Computed values

Compound, Space group, System, Method, Remark, A_iso(¹⁷⁷Hf) [MHz], Dipolar ¹⁷⁷Hf hyperfine coupling constant T (A∥ = a_iso + 2T) [MHz]
HfO2, Pca21, "vacancy of O, charge -1, spin 1/2, on the O site with 4 Hf at a mean 2.18 Å, about C1 symmetry, nucleus: Hf with 6 O at 2.08 to 2.40 Å, with the most spin", hybrid DFT (HSE06), "hardly checked against measurements for such a metal; the electron may be partly the host's own; the orbital term is left out, and may be large; the isotropic part lacks core polarization", -9.47, 4.52